DFT results

Q: What does r²SCAN on HSE06 geometries give for a pair made of F at an interstitial site and a substitutional Mn impurity at the Ga site in wurtzite GaN (charge +2, spin 1/2, about Cs symmetry, nucleus: Ga with 4 N at 1.93 to 1.99 Å, 3.19 Å from the atom with the most spin, mean of 2 alike) (remark: may be spin-contaminated; the sign means little, as η is near 1)?
A: The ⁶⁹Ga quadrupole coupling constant is 12.3 MHz.